DFT results

Crystal & Symmetry & Case & Functional & Atomic volume [Å³/atom] \\
\hline
Co8SiGe3 & P-6m2 & at p = 5 GPa & PBEsol & 11 \\